DFT results

compound & symmetry & method & remark & net magnetic moment μ [Bohr magnetons per atom] \\
\hline
zirconium tritelluride (ZrTe$_{3}$) & P$\bar{3}$m1 & r2SCAN+rVV10 & - & 0.0 \\
wurtzite boron phosphide & - & hybrid DFT (HSE06) & - & 0.0 \\
Ni$_{15}$MnO$_{16}$ & Immm & r2SCAN+U & - & 0.0 \\
Ba$_{3}$Sc$_{2}$O$_{5}$Cl$_{2}$ & I4/mmm & hybrid DFT (HSE06) & - & 0.0 \\
VCr2 & I4/mmm & DFT (r2SCAN) & - & 0.0 \\
Ti5BSb3 & P63/mcm & DFT (PBEsol) & - & 0.0 \\
Sr5Ti4O11(O2)2 & C2/m & r2SCAN+U & - & 0.0 \\
Lu$_{2}$Y$_{5}$Ni$_{2}$ & C2/c & r2SCAN+rVV10 & the magnetic order is undecided & 0.2 \\
TaMnNi2Pt4 & I4/mmm & DFT (r2SCAN) & - & 0.0 \\
Y$_{4}$O$_{5}$Se & P$\bar{3}$m1 & DFT (r2SCAN) & - & 0.0 \\
Ru2TiGe & P63/mmc & hybrid DFT (HSE06) & - & 0.1 \\
CsHg2 & Imma & r2SCAN+rVV10 & - & 0.0 \\